According to DD-RSH-CAM, Au on Ba's site in rhombohedral BaTiO3 (R3m) (remark: spin-orbit coupling matters here, and is left out; less sure for a partly filled d or f shell; a charge may not be stable; the carriers may be the host's own; this method missed its lab check) has a (3+/2+) triple donor level above the valence band of 0.43 eV, a (3+/2+) triple donor level below the conduction band of 4.76 eV, a (2+/+) double donor level above the valence band of 0.51 eV and a (2+/+) double donor level below the conduction band of 4.68 eV.

According to r2SCAN+rVV10 on r2SCAN geometries, an extra Rh atom in ordinary-density amorphous SiO2 built by bond switching (lowest-energy site per supercell, averaged over supercells) (remark: not checked against measurements; the glass is a bond-switching model; inside a band) has a (3+/2+) triple donor level above the valence band of -1.57 eV.